Simulation summary

Task: estimate the ωB97M-V/SMD//B3LYP-D4 result for the first activated complex formed as HF splits the aluminum–nitrogen bond of AlF₂(H₂O)-NHAl(OH)₂(H₂O) (a cluster mimicking AlN) in aqueous solution (3 further explicit waters, etchant at 1 mol/L, a path on which the metal first binds the new group; at this point: Al-F forms).
Answer: Wiberg bond order (WBO) of the aluminum–nitrogen bond to the leaving group 0.50, central Al atomic charge (IAO) 1.57 e, net atomic charge of the leaving N from IAO population analysis -1.04 e and Wiberg bond index of the forming Al–F bond 0.11

Q: What does ωB97M-V/SMD//B3LYP-D4 give for the 2nd TS of Al-N scission in AlN wet etching (etchant H₃PO₄, water solvent, cluster model Al(NH₂)₂(NH₃)-NHAl(NH₂)₂(NH₃)) (3 further explicit waters, etchant at 1 mol/L, a path on which the metal first binds the new group; at this point: Al-N breaks)?
A: The Wiberg bond order (WBO) of the aluminum–nitrogen bond to the leaving group is 0.07, the central Al atomic charge (IAO) is 1.44 e and the net atomic charge of the leaving N from IAO population analysis is -1.07 e.